{"compound": "Co3NiMn4", "space_group": "Im-3m", "method": "revTPSS", "remark": "doubtful: it includes the strain energy of another functional's geometry", "energy of mixing from NiMn and CoMn in the Pm-3m structure [meV/atom]": -1.147}
{"compound": "CoNiMn2", "space_group": "P4/mmm, no. 123", "method": "BLYP", "remark": "doubtful: it includes the strain energy of another functional's geometry", "energy of mixing from NiMn and CoMn in the Pm-3m structure [meV/atom]": -1.491}